{"compound": "Mg2Cd3Se5", "space_group": "I-4m2", "system": "As substituting for Se (site 1 of 3), 1 in 25", "method": "LDA", "remark": "doubtful: it includes the strain energy of another functional's geometry", "substitution energy [eV]": 2.18}